Ta3SiC [Cmcm], (130) surface by BEEF-vdW, on RPBE's structures => adsorption energy ΔE_H calculated with the BEEF-vdW functional -0.73 eV, adsorption energy ΔE_N calculated with the BEEF-vdW functional -1.59 eV, BEEF-vdW adsorption energy difference (H minus N) 0.85 eV
orthorhombic Al2SiO5 [Pnnm, no. 58] by r²SCAN => r2SCAN electronic dielectric constant 2.66
NaSr2Nb4Zn12 [R3m] by r2SCAN+rVV10 => ΔE_f -0.12 eV per atom
rhombohedral BeZnTe2 [R3m, no. 160] by HSEsol => V/N 24.9 A^3/atom
Mn2BeSi3 [I41md] by r²SCAN => V/N 10.5 A^3/atom
triclinic MnMgO4 (110) surface [P-1, no. 2] by r²SCAN => WF 6.47 eV
rhombohedral Ta3Y4C7 [R-3m, no. 166] by r²SCAN => ΔE_f -0.53 eV per atom
monoclinic Al5Ti3 [C2/m, no. 12] by r²SCAN => B_0 118 GPa